| Crystal | Space group | System | Functional | Remark | Result |
|---|---|---|---|---|---|
| gas-phase reaction InCp + HF → InF + CpH | - | - | PBE0-D3(BJ) | not checked against measurements; the saddle lies below the separated products; the barrier from the reactants' complex may be much higher | activation enthalpy at 298 K (one step, from separated reactants) 13.7 kJ/mol; activation entropy at 298 K and 1 bar (one step, from separated reactants) -124 J/(mol K) |
| o-Hf₀.₅Zr₀.₅O₂ (Pca2₁, polar) | - | (111) film at -3% biaxial strain, one quasi-random Hf16Zr16O64 cell | r2SCAN+rVV10 | - | volume per cation site 32.33 Å³; mean polar displacement of the anions from their fluorite sites 0.306 Å; mean in-plane stress (positive if tensile) -13.8 GPa |
| decomposition of adsorbed Co(CH₃)Cl to adsorbed CoCl and adsorbed CH₃ on Al/Co-terminated CoAl(110) | - | - | harmonic transition-state theory on RPBE//rev-vdW-DF2 | the program warned about an electronic state | log10 of the backward rate constant in s⁻¹ (300 °C, per site at unit coverages) 5.2 |
| unsupported 6-cation-layer (100) slab cleaved from ferroelectric o-Hf₀.₅Zr₀.₅O₂ (Pca21) | - | polar axis c, Hf and Zr in alternate planes, 2×1 cell, bare | r2SCAN+rVV10 | not checked against measurements | spacing between cation layers 1 and 2 (counted from the polarization's positive face) 2.654 Å; spacing between cation layers 2 and 3 (counted from the polarization's positive face) 2.646 Å; spacing between cation layers 3 and 4 (counted from the polarization's positive face) 2.640 Å; spacing between cation layers 4 and 5 (counted from the polarization's positive face) 2.645 Å; spacing between cation layers 5 and 6 (counted from the polarization's positive face) 2.610 Å |
| ZnInGaO4 | R3m | Nb on Ga's site, ordered model, charge +2, no free-carrier scattering, 1e20 defects/cm³, 300 K, relaxation-time approximation | HSE06 (partly with r2SCAN force constants) + T-matrix and Boltzmann transport | the same calculation in r2SCAN missed its lab check on dopants that give free carriers; the defect's scattering is probably a little low; the real, disordered material conducts heat much less well | phonon frequency (below which 50% of the heat is carried) 1.7 THz; phonon mean free path (below which 50% of the heat is carried) 200 nm |
| Zn-Hf co-doped h-BN-like AlN (25% Zn, 25% Hf of cation sites), constrained to be planar | - | stress-free, one quasi-random Al24Zn12Hf12N48 cell | r2SCAN+rVV10 | - | mean Bader charge of Al 2.51 e; mean Bader charge of Zn 1.13 e; mean Bader charge of Hf 2.35 e; mean Bader charge of N -2.12 e |
| NH₂-covered Al-terminated γ-TiAl(110) | - | 1.37 nm² cell | r2SCAN+rVV10//rev-vdW-DF2 | not checked against measurements; the surface itself rearranges; at best metastable in rev-vdW-DF2; lies above a mixture of thinner and denser layers in rev-vdW-DF2; may be far too high, as forms that rebuild the surface were set aside; the slab's lower magnetic state isn't used | mean formation energy per adsorbate (14.6 per nm², against NH3(g) and H2(g)) -0.45 eV |
| reaction [Co(H₂O)₆]²⁺ + C₂H₆O₇P₂²⁻ ⇌ [Co(C₂H₆O₇P₂)(H₂O)₄] + 2 H₂O in aqueous solution | - | ligand, in any protonation state: 1-hydroxyethane-1,1-diphosphonate | PBE0-D3(BJ)/SMD//B3LYP-D4 with no outer waters | the same calculation in ωB97M-V/SMD missed its lab check; the method's mean absolute error on like measurements is 8.8 log units | log10 of the binding constant at 25 °C 14.7 |
| substitutional N at the O site in a-InGaZnO with In:Ga:Zn = 3:1:1 | - | charge +1, as N bonded to an O, with O bonded to In at 2.21 Å, In at 2.22 Å, In at 2.36 Å, and N bonded to Zn at 2.06 Å, In at 2.09 Å, In at 2.14 Å | r2SCAN meta-GGA | a learned potential made the glass | O-N bond length 1.573 Å; highest harmonic wavenumber of the defect's atoms, with the host held 724 cm-1; Bader charge of that O -0.92 e; Bader charge of that N -0.90 e |
| gas-phase dissociation SiCl3(NMe2)⁻ → SiCl3⁻ + NMe2 | - | - | ωB97M-V//ωB97X-D3(BJ) | not checked against measurements | dissociation energy at 0 K 1.36 eV |
| gas-phase dissociation Nb(NtBu)F3⁻ → NbF3⁻ + NtBu | - | - | ωB97M-V//ωB97X-D3(BJ) | not checked against measurements; a ground state's spin is unsure | dissociation energy at 0 K 5.32 eV |
| wurtzite GaN doped with 16.7% Y on the cation sites | - | (0001) film at 0% biaxial strain, one quasi-random Ga40Y8N48 cell | GGA-PBEsol | not checked against measurements | electromechanical coupling kt² 5.5 % |
| O₂Ge≡Ge• centre near the GeO₂/Ge(001) interface, model 2 | - | 1.1 Å into the amorphous GeO2 from interface 1, total charge 0, reaction: Ge• + HF → Ge-F + H | LC-ωPBE | one path at one site in one model; an end point may not be fully relaxed; the path dips below its start; not checked against measurements | energy of the initial state relative to the neutral dangling bond alone and HF in the gas -0.06 eV |
| pair of neutral He and Ti atoms in vacuum | - | lowest electronic state found, relative to the separate atoms | scalar-relativistic ωB97M-V | not checked against measurements | interaction energy (2 Å apart) 0.638 eV; interaction energy (2.2 Å apart) 0.479 eV; interaction energy (2.4 Å apart) 0.348 eV |
| elemental silicon (110) | Fd3̄m | 19.2 Å slab, with a stepped cut in a cell of 7.69 × 10.88 Å, on one of the slab's two faces, for the Si atom 0.43 Å below the outermost atom | r2SCAN meta-GGA | - | Bader charge -0.25 e; shortest Si-Si distance 2.293 Å |
| the gas-phase dissociative electron attachment e⁻ + OsO3F → OsO2F⁻ + O | - | - | r2SCAN-D4//ωB97X-D3(BJ) | not checked against measurements | thermochemical threshold energy at 0 K 2.03 eV |